compound; space group; case; theory; remark; result
Fe4GaSb; P-62m; -; r2SCAN meta-GGA; -; "Wulff-shape surface energy Σγ_hkl A_hkl/ΣA_hkl 1.04 J/m^2; area fraction of the dominant facet family in the Wulff shape 60 %; Wulff shape flatness 1; elongation of the crystal's equilibrium form 1.49; sphericity of the equilibrium crystal shape 0.92; formation energy ΔE_f for a 5 nm crystallite 0.213 eV/atom"
Ag2Mg2O3; R-3m; face: (0 0 1); r2SCAN meta-GGA; -; "Wulff-shape surface energy Σγ_hkl A_hkl/ΣA_hkl 0.95 J/m^2; area fraction of the dominant facet family in the Wulff shape 85 %; Wulff shape flatness 1; elongation of the crystal's equilibrium form 1.05; sphericity of the equilibrium crystal shape 0.84; formation energy ΔE_f for a 5 nm crystallite -1.601 eV/atom"
tin monoarsenide (SnAs); Pbam; -; r²SCAN+rVV10; with most of the surface rearranged; "Wulff-shape surface energy Σγ_hkl A_hkl/ΣA_hkl 0.56 J/m^2; area fraction of the dominant facet family in the Wulff shape 33 %; Wulff shape flatness 1.64; elongation of the crystal's equilibrium form 1.15; sphericity of the equilibrium crystal shape 0.89; formation energy ΔE_f for a 5 nm crystallite 0.094 eV/atom"
monoclinic BaIrO3; C2/m; -; r2SCAN meta-GGA; -; "Wulff-shape surface energy Σγ_hkl A_hkl/ΣA_hkl 0.85 J/m^2; area fraction of the dominant facet family in the Wulff shape 33 %; Wulff shape flatness 1.01; elongation of the crystal's equilibrium form 1.33; sphericity of the equilibrium crystal shape 0.89; formation energy ΔE_f for a 5 nm crystallite -1.714 eV/atom"
Na3Mg2Zr8Cd3N4; P-6m2; -; r2SCAN meta-GGA; -; "Wulff-shape surface energy Σγ_hkl A_hkl/ΣA_hkl 0.67 J/m^2; area fraction of the dominant facet family in the Wulff shape 63 %; Wulff shape flatness 3.25; elongation of the crystal's equilibrium form 1; sphericity of the equilibrium crystal shape 0.71; formation energy ΔE_f for a 5 nm crystallite -0.682 eV/atom"
Hf3InPbB4; P3m1; -; r2SCAN meta-GGA; -; "Wulff-shape surface energy Σγ_hkl A_hkl/ΣA_hkl 0.91 J/m^2; area fraction of the dominant facet family in the Wulff shape 70 %; Wulff shape flatness 4.16; elongation of the crystal's equilibrium form 1; sphericity of the equilibrium crystal shape 0.65; formation energy ΔE_f for a 5 nm crystallite -0.580 eV/atom"
Ti10Sn2C9; R-3m; -; r2SCAN meta-GGA; -; "Wulff-shape surface energy Σγ_hkl A_hkl/ΣA_hkl 1.27 J/m^2; area fraction of the dominant facet family in the Wulff shape 66 %; Wulff shape flatness 3.79; elongation of the crystal's equilibrium form 1; formation energy ΔE_f for a 5 nm crystallite -0.708 eV/atom"
SrP3; C2/m; -; r²SCAN+rVV10; -; "Wulff-shape surface energy Σγ_hkl A_hkl/ΣA_hkl 0.77 J/m^2; area fraction of the dominant facet family in the Wulff shape 33 %; Wulff shape flatness 1.17; elongation of the crystal's equilibrium form 1.09; sphericity of the equilibrium crystal shape 0.92; formation energy ΔE_f for a 5 nm crystallite -0.657 eV/atom"
UReB4; P-6; -; r2SCAN meta-GGA; -; "Wulff-shape surface energy Σγ_hkl A_hkl/ΣA_hkl 2.27 J/m^2; Wulff shape flatness 1; elongation of the crystal's equilibrium form 1.02; sphericity of the equilibrium crystal shape 0.95; formation energy ΔE_f for a 5 nm crystallite -0.250 eV/atom"
sodium metaniobate (NaNbO3); P-1; -; r2SCAN meta-GGA; -; "Wulff-shape surface energy Σγ_hkl A_hkl/ΣA_hkl 0.45 J/m^2; area fraction of the dominant facet family in the Wulff shape 44 %; Wulff shape flatness 1.61; elongation of the crystal's equilibrium form 1.36; sphericity of the equilibrium crystal shape 0.81; formation energy ΔE_f for a 5 nm crystallite -2.626 eV/atom"
Na2YIr4Si4; I4/mmm; face: (0 0 1); r2SCAN meta-GGA; -; "Wulff-shape surface energy Σγ_hkl A_hkl/ΣA_hkl 0.63 J/m^2; area fraction of the dominant facet family in the Wulff shape 69 %; Wulff shape flatness 4.64; elongation of the crystal's equilibrium form 1; sphericity of the equilibrium crystal shape 0.63; formation energy ΔE_f for a 5 nm crystallite -0.666 eV/atom"
Ta2Ni23CuIn4Te4; Amm2; -; r2SCAN meta-GGA; -; "Wulff-shape surface energy Σγ_hkl A_hkl/ΣA_hkl 0.62 J/m^2; area fraction of the dominant facet family in the Wulff shape 73 %; Wulff shape flatness 5.82; elongation of the crystal's equilibrium form 1.02; sphericity of the equilibrium crystal shape 0.58; formation energy ΔE_f for a 5 nm crystallite -0.056 eV/atom"